Simulation summary

formula, method, remark, result
crystalline Mo3WN4 on amorphous ZrO2 with 2 O/nm² between them, r²SCAN with HSE06 band edges, a learned potential made the glass; doubtful, hole barrier 3.697 eV
cubic Mo3Si(100) on top of rhombohedral BaTiF6(01-12), r²SCAN+rVV10, -, shortest distance across 2.27 Å; interface dipole 0.45 eV
Ca2In/GaAs(100), r²SCAN, -, interface energy -0.91 J/m²
In2Se3-oct on TeO2, r²SCAN+rVV10 with HSE06 band edges, -, electron barrier from the lower sheet into the upper -2.430 eV